{"formula": "Be1 Cu1 Se1 Te1", "sg": "Cc", "xc": "DFT-PBEsol", "N(E) within ~0.4 eV of E_F [states/eV per atom]": 0.539, "formation energy referenced to the I-42d phases of Be2SeTe and Cu2SeTe [meV/atom]": 41.54}
{"formula": "Co4 Fe4 Ga4 Nb3 Ta1", "sg": "P-43m", "xc": "DFT-PBEsol", "N(E) within ~0.4 eV of E_F [states/eV per atom]": 0.647, "spin polarisation near the Fermi level [%]": 49.73, "maximum spin magnetic moment on a single atom [μ_B]": 0.571, "magnetocrystalline anisotropy energy (MAE, easy axis positive) [meV/atom]": 0.000, "volumetric magnetocrystalline anisotropy K_mc (positive for easy axis, negative for easy plane) [MJ/m³]": 0.000, "atomic orbital magnetic moment (most magnetic element) [μ_B]": 0.014}
{"formula": "Ta2Nb3VN6", "sg": "P-6m2", "case": "W substituting for Nb (site 2 of 2), 1 in 12", "xc": "DFT-HSE06", "N(E) within ~0.4 eV of E_F [states/eV per atom]": 0.142}
{"formula": "Fe4 La1 O12 Sr3", "sg": "Im-3m", "xc": "mBEEF", "N(E) within ~0.4 eV of E_F [states/eV per atom]": 0.228, "maximum spin magnetic moment on a single atom [μ_B]": 3.396}